HSE06 hybrid DFT predicts that a Mg-for-Si substitution in α-quartz SiO2 (charge -1, spin 1/2, about C1 symmetry, nucleus: O with 1 Si at 1.65 Å and 1 Mg at 2.01 Å, with the most spin) (remark: HSE06, which gave the structure, may spread the hole too far) has a Fermi contact hyperfine coupling a_iso of ¹⁷O of -41.8 MHz, an electron–nuclear dipolar coupling constant T for ¹⁷O (A∥ = A_iso + 2T) of -113 MHz, a ¹⁷O quadrupolar coupling constant CQ of -12.6 MHz, a η of 0.56, a ∫(ρ↑ − ρ↓) dV over the atom's Voronoi cell of 0.753 electrons and a site-projected net spin of s character (PAW sphere) of 0.011 electrons.
HSE06 hybrid DFT gives interstitial O in monoclinic HfO2 (space group P21/c) (charge -1, spin 1/2, about C1 symmetry, nucleus: O with 3 Hf at 2.05 to 2.10 Å, 4.44 Å from the atom with the most spin) (remark: this charge is never the stable one) a Fermi contact hyperfine coupling a_iso of ¹⁷O of -4.91 MHz, an electron–nuclear dipolar coupling constant T for ¹⁷O (A∥ = A_iso + 2T) of -2.92 MHz, a ¹⁷O quadrupolar coupling constant CQ of -0.86 MHz, a η of 0.84, a ∫(ρ↑ − ρ↓) dV over the atom's Voronoi cell of 0.016 electrons and a site-projected net spin of s character (PAW sphere) of 0.001 electrons.